With MS0, we obtain for orthorhombic Co1 Hf4 Ru3 in Pmmm, No. 47 a density of states within about 0.2 eV of the Fermi energy of 0.375 states/eV per atom, a spin polarisation in the vicinity of the Fermi level of 42.56 % and a highest spin moment of any atom of 1.484 Bohr magnetons.
Calculations on tetragonal Au1 Mn2 S4 Sn1 in I$\bar{4}$2m, No. 121 with v2-sregTM yield a density of states within about 0.2 eV of the Fermi energy of 0.576 states/eV per atom and a highest spin moment of any atom of 3.872 Bohr magnetons.
With optB86b-vdW, we obtain for tetragonal Cs2 I5 Sc1 in P4/mmm, No. 123 (+1.5% uniaxial strain along [001]) (remark: doubtful) a directionally averaged hole effective mass (harmonic mean) of 0.953 m0.
With PBEsol, we obtain for Cs2SrS2O8 in R-3m (remark: doubtful) a directionally averaged hole effective mass (harmonic mean) of 7.555 m0.
Calculations on monoclinic Pb4 S1 Se2 Te1 in C2/m, No. 12 (+0.75% biaxial strain in the (001) plane) with PBEsol yield a strain energy of 0.929 meV per atom and an avg. in-plane stress (+ = tension) of 0.709 GPa.
With HSE06, we obtain for tetragonal Mn3 Ni2 Pd3 Pt2 in P4mm, No. 99 (remark: doubtful: it relaxed to a cell whose proportions differ from the given one's by over 8%) a calculated energy gap of 0.0 eV.
With HSE06, we obtain for Ca2NiAu3Ga4 in P-4m2 (+3.6% biaxial strain in the (100) plane) a calculated energy gap of 0.0 eV.
Calculations on monoclinic Ge2 Sb2 Se5 in Cm, No. 8 (+0.5% uniaxial strain along [100]) with SevenNet-l3i5 (machine-learned potential) yield an atomic volume of 27 Å^3/atom.